First-principles data

Measurements on Mo3C2 (P63/mmc) find a band gap of 0 eV (complex hexagonal, a metal, no gap). Calculations on Mo3C2 (P63/mmc) with LAK yield a calculated E_gap of 0.00 eV. Calculations on MgZn3O4 (No. 8) (Cm-type order, 46% pairs of dissimilar atoms) with rigid-ion Morse (force field) yield an energy relative to the Cm ordering with 42% unlike pairs of -0.312 meV/atom. With DFT-PBEsol, we obtain for HgPb3STe3 (Pmm2) (remark: doubtful: the gap is so narrow that the bands may be inverted) a harmonic mean of the directional hole effective masses of 0.092 mₑ. With DFT-PBEsol, we obtain for Cs2LiInBr6 (No. 139) a volume per atom of 32.2 Å3/atom. Calculations on Nb3Mo2CN4 (No. 38) with DFT-PBE yield a longest Mo bond length in the first coordination shell of 2.212 Å. With MACE-MPA-0 (machine-learned potential), we obtain for Co2NiPt2CuAl6 (No. 25) (+0.8% [001] uniaxial strain) a strain energy of 0.247 meV/atom and an axial stress under uniaxial loading (tensile positive) of 0.799 GPa. With DFT-PBEsol, we obtain for Y2BiO2 (No. 139) a volume per atom of 19.7 Å3/atom. With DFT-PBEsol, we obtain for CuCo2O2S2 (No. 74) (+1% [001] uniaxial strain) a unit-cell parameter a of 5.843 Å, a b lattice parameter of 6.477 Å, a unit-cell edge length c of 8.534 Å, a density ρ of 5.707 g cm⁻³, an average nearest-neighbor distance of 2.020 Å and a minimum distance from Cu to its nearest neighbors of 2.066 Å.